r2SCAN+rVV10 run on methylated amorphous SiO₂ with 2.8 Si-CH₃/nm² and 1.4 OH/nm² (model of SiOCH), reaction BuCHCH2 → C6H12(CH3)* (in which the surface's Si-C bond parts, with what it took from the surface in brackets; BuCHCH2 = 1-hexene), simulation cell cross-section 1.45 nm² (remark: one patch of a glass that a learned potential made; the slab may have a lower form) finished: q_Bader of the reacting Si atom at the transition state = 3.05 e
r2SCAN+rVV10 run on β-Si₃N₄(0001) with surface densities of 6.0 NH₂/nm² and 6.0 NH/nm², etch step (*N)2(*NH)SiF + HCl(g) → (*N)(*NH)SiClF + *NH (HCl breaking the Si-N back bond (to *N)), 1.50 nm^2 surface supercell (remark: the saddle covers only a later part of the step) finished: q_Bader(Si, reacting atom) at the TS = 3.12 e, q_Bader(N, reacting atom) at the TS = -1.94 e, q_Bader(Cl, reacting atom) at the TS = -0.76 e, q_Bader(H, reacting atom) at the TS = 0.36 e